DFT results

1. Li2CrOsO6 [P21/c]: HSE06 calculated Eg^dir 0.97 eV
2. C8H8O2S2 [P-1]: HSE06 calculated Eg^dir 1.96 eV, calculated energy gap including spin-orbit interaction 1.88 eV